Task: estimate the PBEsol on r2SCAN geometries result for an indium atom occupying a silicon lattice site in RuSi (ruthenium silicide) (space group Pm-3m) (remark: not checked against measurements).
Answer: defect formation energy of dissolved In, chemical potentials fixed by bulk In and bulk Si 2.18 eV

Task: estimate the optB86b-vdW on r2SCAN geometries result for beryllium at an interstitial site in W2C (tungsten carbide) (space group P-31m) (remark: not checked against measurements).
Answer: heat of solution of Be from bulk beryllium 1.59 eV

Q: What does DFT (r2SCAN) give for a beryllium atom occupying a molybdenum lattice site in Mo2C (molybdenum carbide) (space group Pbcn) (remark: not checked against measurements)?
A: The defect formation energy of dissolved Be, chemical potentials fixed by bulk Be and bulk Mo is 1.26 eV.

Task: estimate the optB86b-vdW on r2SCAN geometries result for palladium at an interstitial site in Hf (space group P63/mmc) (remark: not checked against measurements).
Answer: heat of solution of Pd from bulk palladium 1.78 eV